With MACE-MPA-0 (machine-learned potential), we obtain for Ag2 Ba2 O1 S3 (space group Fmmm) (remark: doubtful: the cell and its end members may not have kept one structure) an energy of mixing from BaAgO2 and BaAgS2 in the P4/mmm structure of 54.37 meV/atom.